Calculated properties

DFT (r2SCAN) gives SrMn$_{2}$P$_{2}$ (strontium manganese phosphide) [P$\bar{3}$m1, No. 164] an average volume per atom of 21.1 A^3/atom.

an optimally tuned hybrid (PBE-based, with a spin-orbit correction) gives Pb$_{3}$O$_{4}$ (red lead) [Pbam, No. 55] a computed direct–fundamental bandgap difference (optimally tuned hybrid functional) of 0.70 eV.

r2SCAN+rVV10 predicts that CaGaAlSe$_{4}$ (calcium gallium aluminum selenide) [I$\bar{4}$, No. 82] has a κ$_{L}$ along the highest-κ direction at room temperature (r2SCAN, BTE) of 0.85 W/m-K.

DFT (r2SCAN) predicts that ZrTaO4 [P21/c] has an average volume per atom of 12.3 A^3/atom.